{"formula": "Li3Y(BO3)2", "sg": "P21/c", "xc": "r2SCAN", "energy separation between the two highest valence bands [eV]": 0.04}
{"formula": "I₂Pb₄Te₃", "sg": "C2/m, #12", "xc": "r2SCAN+rVV10", "energy separation between the two highest valence bands [eV]": 0.21}
{"formula": "BrHg₃ITe₂", "sg": "C2/m, #12", "xc": "r2SCAN+rVV10", "energy separation between the two highest valence bands [eV]": 0.06}
{"formula": "Ag₅CaO₆Sb", "sg": "P-31c, #163", "xc": "r2SCAN", "energy separation between the two highest valence bands [eV]": 0.00}
{"formula": "Cl₆Hg₃S₂Zr", "sg": "P-3m1, #164", "xc": "r2SCAN+rVV10", "energy separation between the two highest valence bands [eV]": 0.00}
{"formula": "Al6Ge5", "sg": "R-3c", "xc": "r2SCAN", "energy separation between the two highest valence bands [eV]": 0.00}
{"formula": "LiCu2PSe4", "sg": "I-42m", "xc": "r2SCAN", "energy separation between the two highest valence bands [eV]": 0.00}
{"formula": "As₃H₂Mg₃NaO₁₂", "sg": "C2/c, #15", "xc": "r2SCAN", "energy separation between the two highest valence bands [eV]": 0.00}
{"formula": "AsKNaRb", "sg": "P-3m1, #164", "xc": "r2SCAN+rVV10", "energy separation between the two highest valence bands [eV]": 0.00}
{"formula": "skutterudite As₃Co", "sg": "Im-3, #204", "xc": "r2SCAN", "energy separation between the two highest valence bands [eV]": 1.14}
{"formula": "C₁₄H₉BrN₂", "sg": "P2₁, #4", "xc": "r2SCAN+rVV10", "energy separation between the two highest valence bands [eV]": 0.00}
{"formula": "AcZnSnH", "sg": "P3m1", "xc": "r2SCAN", "energy separation between the two highest valence bands [eV]": 0.00}
{"formula": "SrPdS2", "sg": "Cmcm", "xc": "r2SCAN", "energy separation between the two highest valence bands [eV]": 0.35}
{"formula": "C₅IMnO₅", "sg": "Cmcm, #63", "xc": "r2SCAN+U+rVV10", "energy separation between the two highest valence bands [eV]": 0.00}
{"formula": "NpO₆PrRb₂", "sg": "Fm-3m, #225", "xc": "r2SCAN", "energy separation between the two highest valence bands [eV]": 0.00}
{"formula": "C₈H₈BF₂LiN₂O₄", "sg": "P2₁/m, #11", "xc": "r2SCAN+rVV10", "energy separation between the two highest valence bands [eV]": 0.00}
{"formula": "Br₂CaClK", "sg": "Cmcm, #63", "xc": "r2SCAN+rVV10", "energy separation between the two highest valence bands [eV]": 0.08}
{"formula": "Sr3AsN", "sg": "Pm-3m", "xc": "r2SCAN+rVV10", "energy separation between the two highest valence bands [eV]": 0.00}
{"formula": "C₁₄H₂₀O₂", "sg": "P2₁/c, #14", "xc": "r2SCAN+rVV10", "energy separation between the two highest valence bands [eV]": 0.00}
{"formula": "Ho₃NdS₆", "sg": "P2₁/m, #11", "xc": "r2SCAN", "energy separation between the two highest valence bands [eV]": 0.33}
{"formula": "N₃Sr₂Ta", "sg": "Cmc2₁, #36", "xc": "r2SCAN", "energy separation between the two highest valence bands [eV]": 0.01}
{"formula": "AsLiNaRb", "sg": "R3m, #160", "xc": "r2SCAN+rVV10", "energy separation between the two highest valence bands [eV]": 0.00}
{"formula": "CdCs₂P₂Rb₂", "sg": "R-3m, #166", "xc": "r2SCAN+rVV10", "energy separation between the two highest valence bands [eV]": 0.30}
{"formula": "AcFS", "sg": "P4/nmm, #129", "xc": "r2SCAN", "energy separation between the two highest valence bands [eV]": 0.00}
{"formula": "AsO₈S₂Tl", "sg": "R-3, #148", "xc": "r2SCAN", "energy separation between the two highest valence bands [eV]": 1.03}
{"formula": "CsO₄Rb₂V", "sg": "Pmn2₁, #31", "xc": "r2SCAN", "energy separation between the two highest valence bands [eV]": 0.00}
{"formula": "H₄Pa₂Te₃", "sg": "C2/m, #12", "xc": "r2SCAN", "energy separation between the two highest valence bands [eV]": 0.00}
{"formula": "CaCl₆LaNa", "sg": "P-31c, #163", "xc": "r2SCAN+rVV10", "energy separation between the two highest valence bands [eV]": 0.00}
{"formula": "Ba5Sn2Te2", "sg": "Cmce", "xc": "r2SCAN+rVV10", "energy separation between the two highest valence bands [eV]": 0.00}
{"formula": "FeZr6Br14", "sg": "Cmce", "xc": "r2SCAN+rVV10", "energy separation between the two highest valence bands [eV]": 0.00}
{"formula": "Rb₃S₃Tl", "sg": "C2/m, #12", "xc": "r2SCAN+rVV10", "energy separation between the two highest valence bands [eV]": 0.00}
{"formula": "BiF₆HgNa", "sg": "P3, #143", "xc": "r2SCAN", "energy separation between the two highest valence bands [eV]": 0.83}